1. α-cristobalite SiO2(101) with 4.9 single silanols per nm², band of the bend of OH bonded to Si (mixed with the Si-O stretch of OH bonded to Si; motion of the slab's own bonds; the lower in wavenumber of 2 such; 2 modes per cell) at the reacting site after the step Hf-O-H* + HfCl4 → Hf-O-HfCl3* + HCl (earlier: HfCl4 binds at O-H and loses Cl as HCl, then H2O replaces the grafted group's Cl with OH, releasing HCl (three times)), 1.6 nm² cell: GGA-PBEsol (remark: not checked against measurements; the product may have lower forms; rough, from few k-points) infrared intensity (per cell, summed over both in-plane directions) 130 km/mol
2. β-Si3N4(0001) surface terminated with 6.0 NH2 and 6.0 NH per nm², band of the rock of NH2 bonded to Si (the lower in wavenumber of 2 such; 2 modes per cell) at the reacting site after the step N-H* + MoCl5 → N-MoCl4* + HCl, slab model with a cell area of 1.5 nm²: rev-vdW-DF2 (remark: not checked against measurements; other bonds also changed, which the equation doesn't show; the product may have lower forms) infrared intensity (per cell, field normal to the surface) 1.4 km/mol
3. (OH + H)/Si(100)-(2×1) with one pair on every dimer and all pairs oriented alike along the row, band of the Si-O stretch of OH bonded to Si (3 modes per cell) at the reacting site before the step O-H* + HfCl4 → O-HfCl3* + HCl, slab model with a cell area of 1.2 nm²: rev-vdW-DF2 (remark: not checked against measurements) infrared intensity (per cell, field normal to the surface) 170 km/mol